Calculated properties

cubic Pb4SeS3 [#221], under biaxial strain of +1.2% in the (001) plane by PET-OMat-S (machine-learned potential) => lowest Γ-point phonon frequency excluding acoustic modes (imaginary reported as negative) -51.28 cm-1
In5P4As [I-4], at 6 GPa by PET-OMAD-S+D3(BJ) (machine-learned potential) => atomic volume 23 Å^3/atom
LaAl7N8 [P4/mmm], on the lattice of InAl7N8 by vdW-DF-C09 => density of states within about 0.4 eV of the Fermi energy 0.077 states/eV per atom
trigonal CdZnS2 [#164] by rev-vdW-DF2 => effective mass of electrons 0.24 m₀